First-principles data

α-Al2O3 (R-3c), oxygen self-interstitial, charge +2, spin 1, about C1 symmetry, nucleus: Al with 6 O at 1.77 to 1.94 Å, 1.87 Å from the atom with the most spin; DFT-HSE06 (remark: a lower, rearranged state exists; the ground state is unsure; the sign means little, as η is near 1); ²⁷Al CQ: 4.96 MHz; asymmetry of the EFG tensor: 0.95